Computed values

DFT-r2SCAN run on tetragonal LiGaSi₂As₄ (No. 121), (100) slab finished: surface energy = 0.7 J/m2
r2SCAN+rVV10 run on orthorhombic Cs₂GeCl₂F₂ (No. 62), (010) slab finished: surface energy = 0.2 J/m2
DFT-r2SCAN run on BeSiP2 (C222), (101) surface finished: surface energy = 1.2 J/m2
DFT-r2SCAN run on monoclinic Ta₆O (No. 12), (010) slab finished: surface energy = 2.3 J/m2
DFT-r2SCAN run on orthorhombic TaWCN (No. 25), (001) slab finished: surface energy = 2.9 J/m2
DFT-r2SCAN run on orthorhombic Ra₂Pb (No. 62), (100) slab finished: surface energy = 0.4 J/m2
DFT-r2SCAN run on Ba2Te7O16 (C2), (100) surface finished: surface energy = 0.3 J/m2
DFT-r2SCAN run on orthorhombic RbSr₂BiO₅ (No. 71), (011) slab, another termination (remark: may be polar) finished: surface energy = 1.0 J/m2
DFT-r2SCAN run on orthorhombic NaCoPdO₄ (No. 74), (001) slab, without spin polarization finished: surface energy = 1.4 J/m2
r2SCAN+D4 run on tetragonal scheelite BiVO₄, (112) slab finished: surface energy = 0.7 J/m2
DFT-r2SCAN run on hexagonal V₁₂Al₃C₈ (No. 193), (0001) slab finished: surface energy = 2.5 J/m2
DFT-r2SCAN run on cubic CuSc₂Te₄ (No. 227), (211) slab (remark: perhaps lowered by a distortion) finished: surface energy = 0.5 J/m2